Simulation summary

CdIr$_4$ (R$\bar{3}$m, rhombohedral), -0.75% (0001) biaxial strain by r2SCAN → out-of-plane strain ε$_⊥$ for the (0001) orientation 0.493 %
GaIn$_3$ (Cmmm, orthorhombic) by PBE → mean atomic volume 25.4 Å³ per atom
La3LuO6 (R-3) by SevenNet-0 (machine-learned potential) → polycrystalline shear modulus in the Voigt-Reuss-Hill approximation 41.27 GPa, isotropic Young's modulus in the Voigt–Reuss–Hill (VRH) scheme 110.8 GPa, stiffness matrix element C11 190.8 GPa, stiffness matrix element C12 85.83 GPa, stiffness matrix element C13 94.03 GPa, stiffness matrix element C33 139.0 GPa
Li4Ag2ZnGe (R3m) by PW91 → DOS within ~0.2 eV of E$_F$ 0.254 states/eV per atom
ZnFe2Se4 (Fd-3m), spins ferromagnetic by PBE (remark: doubtful: the average over energy may be far from the value at the Fermi level itself, and can even change the other way) → DOS within ~0.4 eV of E$_F$ 0.882 states/eV per atom, near-E$_F$ spin polarization -71.82 %
breithauptite (NiSb) (P6$_3$/mmc, hexagonal), +2% equibiaxial strain in (0001), other strain components zero by PET-MAD-S 1.6 (machine-learned potential) (remark: without LO-TO splitting) → highest optical phonon frequency at Γ 247 cm⁻¹
AlCuIr (C2/m, monoclinic), pressurized to 8 GPa by r2SCAN → unit-cell edge length a 8.600 angstrom, cell parameter along the b axis 4.165 angstrom, length of lattice vector c 4.966 angstrom, density 12.30 g/cm3, ⟨d$_{NN}$⟩ 2.477 angstrom, shortest Ir–neighbor distance in the first coordination shell 2.479 angstrom
C$_2$FeNa$_2$O$_6$ (R$\bar{3}$, rhombohedral) by PBE+U → magnetic moment 0.00 μ_B/atom